DFT results

formula, system, theory, remark, result
"clean, distorted cubic TaN(100) surface", "surface Ta atom (bonded to 5 N, and to Cl of the adsorbate; 0.7 Å below the adsorbate-free surface's top heavy atom; one of 2 alike) beside intact adsorbed MoO2Cl2, adsorption density 0.65 nm⁻²", PBEsol ΔSCF on r2SCAN+rVV10 geometries, "its lab check passed, but had no case like this; the thin slab distorts; the surface is metastable, as it has a lower form; the slab is probably too thin, so it may be 0.4 eV off", core-level Ta 4f7/2 binding-energy shift (relative to the substrate's own line) 0.04 eV
α-cristobalite SiO2(101) with 4.9 single silanols per nm², "Ta atom (in CH3Cl3Ta; bonded to C and 3 Cl, and to 2 O of the surface) of the adsorbed product of the step O-TaCl4* + AlMe3 → O-TaMeCl3* + AlMe2Cl (earlier: TaCl5 binds at O-H and loses Cl as HCl), coverage 0.61 per nm²", HSE06 ΔSCF on r2SCAN+rVV10 geometries, not checked against measurements; the product may have lower forms; less sure for a transition metal in a compound, core-level Ta 4f7/2 binding-energy shift (relative to Ta bonded to 5 Cl in gaseous TaCl5) -0.99 eV